First-principles data

formula & system & method & remark & thermodynamic charge-state transition energy (0/-1) from the valence band top of GaAs [eV] \\
\hline
ordinary As-As bond with an additional fluorine atom close to the interface between an Al2O3 overlayer and As-terminated GaAs(001) & at a depth of 1.0 Å in GaAs, measured from interface 1 between its upper As-terminated (001) face and Al2O3 & TASK & one site in one model; one charge is only metastable; the passivant doesn't stay bonded at the defect; the defect moves or rebonds away from this site; includes a wider rearrangement of the stack; the same calculation in HSE06 missed its lab check & -0.21 \\
As_Ga substitutional defect near the HfO2/GaAs(110) interface & in GaAs, 4.9 Å off interface 2, lower face (110) of GaAs against HfO2, bonded to 4 As & HISS & one site in one model; one charge is only metastable; the same calculation in HSE06 missed its lab check & 1.79 \\